{"formula": "Si₃Ge (P-4m2) with a substitutional Te concentration of 1.9×10²⁰/cm³ (0.521% of Si lattice sites)", "case": "ordered alloy host, neutral dopants in a periodic supercell, site with 2 Si and 2 Ge neighbors, lattice fixed at undoped r2SCAN values, C_2v site, without spin-orbit coupling", "xc": "TASK on r2SCAN geometries", "remark": "not checked against measurements; another form is close in energy, and other methods may prefer it; its carriers are neither clearly free nor bound", "Te-projected weight of the conduction-band edge [%]": 1.7, "conduction-band-edge spin splitting ΔE_c (minority − majority) [eV]": 0.008}